Calculated properties

Task: estimate the r2SCAN+rVV10 result for Fr2YAgI6 (space group Fm-3m, cubic).
Answer: ΔH_f -1.42 eV/atom

Task: estimate the r²SCAN result for La4Rh3 (space group R-3m).
Answer: ΔH_f -0.65 eV/atom

Task: estimate the r2SCAN+rVV10 result for K2CeErSe4 (space group P2/m, monoclinic).
Answer: ΔH_f -2.03 eV/atom

Q: What does r²SCAN give for Y6Rh5Ag (space group Immm)?
A: The ΔH_f is -0.77 eV/atom.

Q: What does r²SCAN give for Nb14SnSb (space group Cmmm)?
A: The ΔH_f is -0.09 eV/atom.

Task: estimate the r²SCAN result for Ba3CaTi2O8 (space group P-3m1, trigonal).
Answer: ΔH_f -3.31 eV/atom

Q: What does r²SCAN give for YIn7 (space group Fm-3m, cubic)?
A: The ΔH_f is -0.22 eV/atom.

Task: estimate the r²SCAN result for Y2NiRhAl (space group Imm2, orthorhombic).
Answer: ΔH_f -0.73 eV/atom

Task: estimate the r2SCAN+U result for Ca2Fe2O5 (space group Ima2, orthorhombic).
Answer: ΔH_f -2.45 eV/atom
As measured, Ca2Fe2O5 (Pnma) has a formation enthalpy of -2130.1 kJ/mol (298 K).

Task: estimate the r²SCAN result for Y8CO4N3 (space group R-3m, rhombohedral).
Answer: ΔH_f -2.45 eV/atom

Q: What does r²SCAN give for CuP4I (space group P21, monoclinic)?
A: The ΔH_f is -0.13 eV/atom.

Q: What does r²SCAN give for Cu3PSe4 (space group P-43m, cubic)?
A: The ΔH_f is -0.17 eV/atom.

Task: estimate the r2SCAN+rVV10 result for Y4Te5Se (space group C2/m).
Answer: ΔH_f -1.67 eV/atom

Q: What does r²SCAN give for Sc5Mg4Zn2 (space group Pbam, orthorhombic)?
A: The ΔH_f is -0.15 eV/atom.

Q: What does r2SCAN+rVV10 give for CsCu2PtCl8 (space group R-3, rhombohedral)?
A: The ΔH_f is -0.99 eV/atom.

Q: What does r²SCAN give for Y4Rh3Au (space group P4/mmm)?
A: The ΔH_f is -0.88 eV/atom.

Task: estimate the r²SCAN result for RhAgZn2 (space group P4/mmm, tetragonal).
Answer: ΔH_f -0.28 eV/atom

Q: What does r2SCAN+U give for CaSc2MoO6 (space group P1, triclinic)?
A: The ΔH_f is -3.22 eV/atom.

Q: What does r²SCAN give for SmPdSb (space group P63/mmc, hexagonal)?
A: The ΔH_f is -1.18 eV/atom.

Task: estimate the r²SCAN result for Y4PdAl12 (space group Im-3m, cubic).
Answer: ΔH_f -0.56 eV/atom

Q: What does r2SCAN+rVV10 give for La6InSe5 (space group C2/m)?
A: The ΔH_f is -1.98 eV/atom.

Task: estimate the r²SCAN result for Ac4RhO7 (space group C2/m, monoclinic).
Answer: ΔH_f -3.12 eV/atom

Q: What does r²SCAN give for NbNi2Rh (space group P4/mmm, tetragonal)?
A: The ΔH_f is -0.37 eV/atom.

Q: What does r2SCAN+U give for NaIn2UCl6 (space group R3)?
A: The ΔH_f is -1.69 eV/atom.